| Formula | Space group | Case | Functional | Remark | Equilibrium activation energy for diffusion by the Rh vacancy mechanism, relative to its most stable site (Rh-rich limit) [eV] | Equilibrium activation energy Q for diffusion via Rh vacancies in the Si-rich limit, measured from its lowest-energy site [eV] |
|---|---|---|---|---|---|---|
| RhSi | Pnma | Co solute, rich limits set by the pure elements or spontaneous vacancies, ignoring other compounds | RPBE on r2SCAN geometries | the same calculation in r2SCAN missed its lab check; this route is in doubt | 5.34 | 3.76 |